Calculated properties

At the DFT (PBE) level, the (11-20) surface of TiRh (P-6m2) (8.6 Å film) shows a work function of 3.87 eV. At the PW91 level, a film, in (100) orientation, of Pd₂Ni₃ (about 7 Å thick ({211} on the underlying cubic axes), with In for the outermost Pd) shows a work function of 4.42 eV. According to DFT (PBE), HfZrCu (100) (I4mm) (4.7 Å film) has a work function of 2.96 eV. At the DFT (LDA) level, TiNiGe (010) (Pnma) (7.4 Å film) shows a work function of 4.67 eV. When Li (Im-3m) is measured, the work function is 2.91 eV. According to DFT (PBE), a (001) slab of lithium (Li) (Fm3̄m) (17.2 Å film) has a work function of 3.13 eV. According to DFT (r2SCAN), ZrVP (001) (Pnma) (15.6 Å film) has a work function of 3.82 eV. At the DFT (PBE) level, the (110) surface of L10 MnGa (P4/mmm) (7.7 Å film) shows a work function of 4.47 eV. According to DFT (PBE), the (110) surface of YInN2 (P4/mmm) (9.5 Å film) has a work function of 3.62 eV. At the DFT (PBE) level, the (001) surface of NbPSe (Immm) (12.4 Å film) shows a work function of 5.04 eV. According to revPBE, TiTaSiGe (100) (Pmn2₁) (3.5 Å film) has a work function of 3.92 eV. At the optB88-vdW level, a sheet of HfSeTe (P3m1) (3 layers) (remark: doubtful) shows a work function of 5.02 eV. According to DFT (PBEsol), hexagonal molybdenum phosphide (112̄0) (9.6 Å film) has a work function of 4.63 eV.